Simulation summary

Ca<sub>2</sub>YPt<sub>3</sub> intermetallic (Cmmm) was studied in r2SCAN meta-GGA, where its closest Y–Pt contact distance equals 2.92 angstrom and its closest Ca–Pt contact distance equals 2.99 angstrom.
Sr<sub>3</sub>Ag<sub>4</sub>Au<sub>4</sub> intermetallic (Immm) was studied in r2SCAN meta-GGA, where its CIELAB lightness L* equals 79, its a* equals 0.00, its yellowness (b*) equals 7 and its C* value in CIELAB color space equals 7.
Within r2SCAN+rVV10, Cs4ZnH6 (Cm) is found to have a ΔE<sub>f</sub> of -0.28 eV atom⁻¹.
Within r2SCAN meta-GGA, YCuAg<sub>2</sub> intermetallic (Cmcm) is found to have an intraband plasma frequency of 4.79 eV, a Fermi-surface rms average of v<sub>F</sub> of 5.93 ×10⁵ m/s, a λ × ρ<sub>0</sub> of 13.6 ×10⁻¹⁶ Ω m², a lowest free-carrier plasma energy of 3.29 eV, a highest plasma frequency ω<sub>p</sub> in any direction of 5.73 eV and an electrical resistivity times electron mean free path (ρ·λ) for transport along the best axis of 10.5 ×10⁻¹⁶ Ω m².
Within r2SCAN meta-GGA, HfCu<sub>4</sub>Zn<sub>5</sub> intermetallic (P4/mmm) is found to have a shear modulus of elasticity of 36.9 GPa, a Young modulus of 101 GPa, a transverse contraction ratio of 0.37, a D<sub>calc</sub> of 9.35 g/cm^3, an inverse volume compressibility of 130 GPa and a universal anisotropy index A^U of 14.
Within r2SCAN meta-GGA, Ba1 O7 P2 Pb1 (Pnma) is found to have a density-of-states mass of conduction electrons of 3.6 m_0, an electron effective density of states (Nc) at room temperature of 1.7e+20 per cm³, a gap to the next-higher conduction band of 0.00 eV, a hole eff. mass of 5.8 m_0, a density of states effective mass of holes of 6.6 m_0 and a VB effective density of states at room temperature of 4.3e+20 per cm³.
Within r2SCAN meta-GGA, the calcium iron silicide CaFeSi<sub>3</sub> (I4mm) is found to have an intraband plasma frequency of 2.49 eV, a Fermi-surface rms average of v<sub>F</sub> of 2.79 ×10⁵ m/s, a λ × ρ<sub>0</sub> of 24.6 ×10⁻¹⁶ Ω m², a lowest free-carrier plasma energy of 2.06 eV, a highest plasma frequency ω<sub>p</sub> in any direction of 2.67 eV and an electrical resistivity times electron mean free path (ρ·λ) for transport along the best axis of 21.5 ×10⁻¹⁶ Ω m².
the chromium iron silicide Cr<sub>3</sub>Fe<sub>2</sub>Si<sub>2</sub> (R3m) was studied in r2SCAN meta-GGA, where its bulk modulus B<sub>0</sub> equals 161 GPa.
Within r2SCAN+rVV10, C<sub>16</sub>H<sub>18</sub>O<sub>4</sub> (P2<sub>1</sub>/c) is found to have a volume per atom of 8.6 Å³ per atom.
La6 S5 Se1 (C2/m) was studied in r2SCAN+rVV10, where its bulk modulus B<sub>0</sub> equals 85 GPa.
Within HSE06 hybrid DFT, Hg3O2Cl2 (P21/c) is found to have a calculated bandgap of 1.34 eV.
Fe7Se8 (P3121) was studied in r2SCAN shifted to the HSE06 gap, where its calculated absorption onset relative to the band gap equals 0.13 eV, its optical absorption edge at 10 μm⁻¹ (direct transitions only) equals 1.42 eV, its direct absorption coefficient at 589 nm equals 58 per μm and its limiting efficiency of a 0.5-micrometre-thick solar cell based on the direct absorption spectrum equals 28.4 %.
NiAgSn<sub>2</sub> intermetallic (P-3m1) was studied in r2SCAN meta-GGA, where its closest Ni–Sn contact distance equals 2.61 angstrom and its closest Ni–Ag contact distance equals 2.71 angstrom.
Fe<sub>2</sub>Co<sub>3</sub>Pt<sub>2</sub> intermetallic (C2/m) was studied in r2SCAN meta-GGA, where its density of states at the Fermi energy including spin-orbit interaction equals 0.54 per eV per atom and its binding energy per atom relative to free atoms (SOC included) equals 4.89 eV atom⁻¹.
Mg<sub>2</sub>AgAl intermetallic (Cmcm) was studied in r2SCAN meta-GGA, where its ε<sub>2</sub> at 3 eV excluding the intraband (Drude) term equals 8.1 and its ε<sub>2</sub> at 5 eV excluding the intraband (Drude) term equals 1.7.
L10 MnPd was studied in r2SCAN meta-GGA, where its ρλ along the worst axis equals 50.2 ×10⁻¹⁶ Ω m².